DFT results

PBE predicts that the (11-20) surface of In2BAs3 (space group P3m1) (4.1 Å film) has a mean nearest-neighbor separation of 2.321 Å, a separation of the film's two opposite outermost atomic planes of 2.993 Å and a shortest interatomic distance of 2.018 Å.
PBE predicts that the (0001) surface of K3P (space group P63/mmc) (20.3 Å film) has a mean nearest-neighbor separation of 3.342 Å, a separation of the film's two opposite outermost atomic planes of 18.70 Å and a shortest interatomic distance of 3.312 Å.
PBE+D3(BJ) predicts that a 2D form of rhombohedral ordered InSe₀.₅S₀.₅ (space group #160) (layer number N = 1) has a mean nearest-neighbor separation of 2.599 Å, a thickness excluding van der Waals radii of 5.288 Å and an a-axis length of 3.949 Å.
PBEsol predicts that the tetragonal HfZrNbN₃(110) surface (space group #107) (8.9-Å-thick slab) has a mean nearest-neighbor separation of 2.171 Å, a separation of the film's two opposite outermost atomic planes of 7.144 Å and a shortest interatomic distance of 2.106 Å.
PBE gives the C49 titanium disilicide(001) surface (3.6-Å-thick slab) a mean nearest-neighbor separation of 2.452 Å, a separation of the film's two opposite outermost atomic planes of 2.023 Å and a shortest interatomic distance of 2.366 Å.
PBE+D3(BJ) predicts that a 2D form of rhombohedral BiSbI₆ (space group #146) (layer number N = 1) has a mean nearest-neighbor separation of 3.045 Å, a thickness excluding van der Waals radii of 3.610 Å and an a-axis length of 7.475 Å.
PBE gives the trigonal Ag₂In₃(101̄0) surface (space group #164) (4.1-Å-thick slab) a mean nearest-neighbor separation of 2.920 Å, a separation of the film's two opposite outermost atomic planes of 2.772 Å and a shortest interatomic distance of 2.910 Å.
r2SCAN predicts that the zinc-blende aluminum phosphide(110) surface (space group #216) (5.8-Å-thick slab) has a mean nearest-neighbor separation of 2.338 Å, a separation of the film's two opposite outermost atomic planes of 4.214 Å and a shortest interatomic distance of 2.317 Å.